At the DFT-r2SCAN level, monoclinic CaBe(PO4)F (P2_1/c) shows an electron band mass of 0.64 mₑ.
At the r2SCAN+rVV10 level, monoclinic C14H14AgN5O3 (P2/c) shows an electron band mass of 5.20 mₑ.
According to DFT-r2SCAN, CaFe2O4-type BaDy2O4 has an electron band mass of 0.64 mₑ.
According to r2SCAN+rVV10, monoclinic C10H16Ag2Br4N4 (P2_1/c) has an electron band mass of 5.00 mₑ.
At the DFT-r2SCAN level, Ca(OH)Cl (P63mc) shows an electron band mass of 0.43 mₑ.
At the r2SCAN+U+rVV10 level, Fe2SbBr8 (C2/m) shows an electron band mass of 5.60 mₑ.
At the r2SCAN+U level, alpha-Ni2P2O7 shows an electron band mass of 48.00 mₑ.
At the DFT-r2SCAN level, trigonal SrCuAtO6 (P312) shows an electron band mass of 8.50 mₑ.
According to r2SCAN+rVV10, triclinic C17H15NO2S (P-1) has an electron band mass of 4.70 mₑ.
At the r2SCAN+U level, InCrAsO6 (P42nm) shows an electron band mass of 6.80 mₑ.
At the r2SCAN+rVV10 level, triclinic C36H22F10 (P-1) shows an electron band mass of 2.70 mₑ.
At the r2SCAN+rVV10 level, monoclinic RbZnInAs2 (C2/m) shows an electron band mass of 0.23 mₑ.
At the DFT-r2SCAN level, orthorhombic RbSbB2O6 (Pmn2_1) shows an electron band mass of 0.65 mₑ.
At the r2SCAN+U level, triclinic Sr2CoMoO6 (P-1) shows an electron band mass of 2.90 mₑ.
According to r2SCAN+rVV10, InOBr (Pmmn) has an electron band mass of 0.29 mₑ.
According to DFT-r2SCAN, monoclinic Na4ZnO3 (Cc) has an electron band mass of 0.39 mₑ.
At the DFT-r2SCAN level, trigonal ScAlWO6 (P-31c) shows an electron band mass of 1.40 mₑ.
At the DFT-r2SCAN level, monoclinic InZrF5 (C2/c) shows an electron band mass of 4.20 mₑ.
At the r2SCAN+rVV10 level, monoclinic Ca2MgSb2 (P2_1/c) shows an electron band mass of 0.53 mₑ.
At the DFT-r2SCAN level, NaAcFeH6 (P3m1) shows an electron band mass of 1.10 mₑ.
At the DFT-r2SCAN level, monoclinic TlHgVO5 (C2/c) shows an electron band mass of 0.84 mₑ.
At the r2SCAN+U level, trigonal NiRhRuO6 (P-31c) shows an electron band mass of 3.40 mₑ.
According to r2SCAN+rVV10, orthorhombic GaCl2F (Pnna) has an electron band mass of 0.58 mₑ.
At the DFT-r2SCAN level, orthorhombic BeAsH (Pmc2_1) shows an electron band mass of 0.16 mₑ.